Simulation summary

## AlEt3 adsorbed on Si(100)-(2×1), with one F on each dimer atom, coverage 0.85 per nm², intact
ωB97M-V//r²SCAN+rVV10 results
remark: not checked against measurements; counts from the monomer, though the vapour can be largely dimers; at best metastable, as a reacted form is lower in r2SCAN+rVV10
energy of adsorption, negative when adsorption is favorable: -0.78 eV

## GaMe3 adsorbed on bare amorphous HfO2, undissociated, 0.84 molecules/nm²
rev-vdW-DF2//r²SCAN+rVV10 results
remark: not checked against measurements; one small patch, and a learned potential made the glass
energy of adsorption, negative when adsorption is favorable: -1.45 eV

## Mo(PhEt)2 adsorbed on Mo(110) precovered with 0.6 PhEt per nm², 1.75 nm² cell, PhEt: ethylbenzene
RPBE//rev-vdW-DF2 results
remark: the same calculation in rev-vdW-DF2 missed its lab check on clean surfaces
Ead (negative = bound): 0.45 eV
adsorption energy penalty vs. the clean surface (positive = weaker binding): 0.24 eV

## EtSH adsorbed on bare monoclinic ZrO2(001), undissociated, 0.93 molecules/nm²
r²SCAN+rVV10 results
remark: not checked against measurements; the surface is metastable, as it has a lower form; at best metastable, as a reacted form is lower in r2SCAN+rVV10
energy of adsorption, negative when adsorption is favorable: -1.19 eV

## SiH3N(CH3)2 adsorbed on the CH3O-precovered Si-terminated TaSi2(10-12) surface (7.9 CH3O/nm²), in-plane cell area 1.53 nm²
rev-vdW-DF2 results
remark: this method missed its lab check on clean surfaces; the surface itself rearranges; the layer rearranges into a lower form than its reference; an adsorbed state may be short-lived; it may split as it lands; the layer has a lower arrangement that the search missed; the search may have missed a lower arrangement of the layer; may include a further rebuilding of the surface
Ead (negative = bound): -0.34 eV

## Rh(CH2CHCH2)(CO)2* on CO-precovered Rh(111), 7.9 CO nm⁻², in-plane cell area 1.01 nm²
optB88-vdW//rev-vdW-DF2 results
remark: the same calculation in rev-vdW-DF2 missed its lab check on clean surfaces
Ead (negative = bound): -2.20 eV
adsorption energy penalty vs. the clean surface (positive = weaker binding): 1.05 eV

## AlCl3 surface species on the mixed Al–Sc termination of Al3Sc(111) with cyclopentadienyl (Cp) preadsorbed at an areal density of 3.0 nm⁻², in-plane cell area 2.03 nm²
r²SCAN+rVV10//rev-vdW-DF2 results
remark: the same calculation in rev-vdW-DF2 missed its lab check on clean surfaces; the surface itself rearranges; may include a further rebuilding of the surface
Ead (negative = bound): -1.49 eV

## SiH2Cl2 adsorbed on Ru/Si-terminated CsCl-type RuSi(110) precovered with 2.1 tmm per nm², 0.97 nm² cell, tmm: trimethylenemethane
optB88-vdW//rev-vdW-DF2 results
remark: the same calculation in rev-vdW-DF2 missed its lab check on clean surfaces; the surface itself rearranges; the layer rearranges into a higher form than its reference, and a lower one may exist; an adsorbed state may be short-lived; it may split as it lands
Ead (negative = bound): -1.26 eV
adsorption energy penalty vs. the clean surface (positive = weaker binding): 0.26 eV

## Si2H6/In0.5Ga0.5As(110) adsorption system with a bare substrate, undissociated, 0.69 molecules/nm²
HSE06-D3//r²SCAN+rVV10 results
remark: the same calculation in r2SCAN+rVV10 missed its lab check; the alloy is an ordered stand-in
energy of adsorption, negative when adsorption is favorable: -0.80 eV

## SiH2I2 adsorbed on bare GaN(10-10), coverage 1.01 per nm², intact
rev-vdW-DF2//r²SCAN+rVV10 results
remark: not checked against measurements; at best metastable, as a reacted form is lower in r2SCAN+rVV10
energy of adsorption, negative when adsorption is favorable: -0.89 eV

## Ru(EtCp)2 adsorbed on fluorinated bixbyite In2O3(111), with 3.4 bridging F per nm², undissociated, 0.56 molecules/nm²
rev-vdW-DF2//r²SCAN+rVV10 results
remark: not checked against measurements
energy of adsorption, negative when adsorption is favorable: -1.11 eV

## SiH4 adsorbed on the I-precovered (6.5 nm⁻²), Si-terminated (112) surface of tetragonal MoSi2, in-plane cell area 1.24 nm²
r²SCAN+rVV10//rev-vdW-DF2 results
remark: the same calculation in rev-vdW-DF2 missed its lab check on clean surfaces; the surface itself rearranges; the layer has a lower arrangement that the search missed
Ead (negative = bound): -0.28 eV
adsorption energy penalty vs. the clean surface (positive = weaker binding): -0.05 eV